Simulation summary

- amorphous HfO<sub>2</sub> bearing 6.7 surface OH per nm², recoil ejection of Hf(OH) from the surface, entire Hf(OH) fragment knocked perpendicularly away from the surface, initially held by 5 Hf–O bonds with its Hf atom 3.64 Å lower than the highest atom, lateral cell area 1.19 nm², 0 K: r²SCAN molecular dynamics (remark: not checked against measurements; it probably comes clear as an ion, and the cost of making it neutral is counted; may be off, as the trajectory didn't conserve energy well; a learned potential made the glass) estimated outward kinetic energy of the ejected HfO(OH)<sub>3</sub> after a recoil of 21.96 eV 1.30 eV